Computed values

Formula, Space group, Functional, Result
La₂SrB₁₈, "P4/mmm, #123", r2SCAN, volume 10 Å³/atom
CaHfO3, I4/mcm, r2SCAN, "electrons per atom (filled shells, Hf 5d) 1.8; band centre from the valence band top (filled shells, Hf 5d) -3.01 eV; electrons per atom (filled shells, O 2p) 5.1; band centre from the valence band top (filled shells, O 2p) -1.90 eV"
Zn₄HfSc₅, "P4/mmm, #123", r2SCAN, permittivity at 633 nm (ε1) 0.61; permittivity at 633 nm (ε2) 15
SnPu₂KCl₈, "P2/m, #10", r2SCAN+U, magnetisation 0.33 T; spin polarisation at Fermi level 100 %
ZrAg2, I4/mmm, r2SCAN, mean Bader basin volume (Zr) 15.6 Å³; mean Bader basin volume (Ag) 20.6 Å³
MnGeI₄, "C2/m, #12", r2SCAN+U+rVV10, "band centre from the valence band top (filled shells, I 5p) -2.20 eV"
Rb2SrSn2S4, C2/m, r2SCAN+rVV10 shifted to the HSE06 gap, computed onset above band gap 0.14 eV; onset of direct absorption at 10 per μm 2.20 eV; direct absorption at 589 nm 8.6 per μm; efficiency of an ideal solar cell 0.5 μm thick by direct absorption 27.5 %
La₆CTe₅, "C2/m, #12", r2SCAN+rVV10, plasma frequency 2.91 eV; rms Fermi velocity 4.21 ×10⁵ m/s; resistivity times mean free path 25.5 ×10⁻¹⁶ Ω m²; lowest plasma frequency 2.85 eV; highest plasma frequency 3.01 eV; resistivity times mean free path along best axis 24.6 ×10⁻¹⁶ Ω m²
GaMn₆CaGe₅, "P6̄m2, #187", r2SCAN, mean Bader basin volume (Ca) 12.5 Å³; mean Bader basin volume (Mn) 12.7 Å³; mean Bader basin volume (Ga) 16.2 Å³; mean Bader basin volume (Ge) 19.9 Å³
PdBaP₂, "Cmcm, #63", r2SCAN, nearest neighbours (Pd–P) 2.42 Å; nearest neighbours (P–P) 2.47 Å; nearest neighbours (Ba–P) 3.27 Å
ZnTi₂Zr, "P4/mmm, #123", r2SCAN, field gradient Vzz (Zr) 5.09 ×10²¹ V/m²; field gradient's asymmetry (Zr) 0.00; quadrupole coupling size (Zr) 21.7 MHz; highest NQR line (Zr) 6.50 MHz; field gradient Vzz (Ti) 0.53 ×10²¹ V/m²; field gradient's asymmetry (Ti) 0.58
Zn₅AgPt₄, "P4/mmm, #123", r2SCAN, formation energy -0.5 eV/atom